{"formula": "lanthanum lutetium oxide", "sg": "P3̄m1", "xc": "MACE-MPA-0+D3(BJ) (machine-learned potential)", "lowest optical phonon at the zone centre (negative if imaginary) [cm⁻¹]": 59.11}
{"formula": "ordered Ge₀.₁₂₅Si₀.₈₇₅", "sg": "R3m", "case": "+2% (0001) biaxial strain", "xc": "LDA", "mean electron effective mass [electron masses]": 0.29}
{"formula": "BeIBr", "sg": "Ima2", "case": "-1.2% biaxial strain in the (001) plane", "xc": "r2SCAN+D3(BJ)", "longest distance from I to its first shell of neighbours [Å]": 2.412, "strain normal to the (001) plane [%]": 1.068}
{"formula": "MnPdAgIn", "sg": "F4̄3m", "xc": "PBEsol", "volume [Å³ per atom]": 16.4}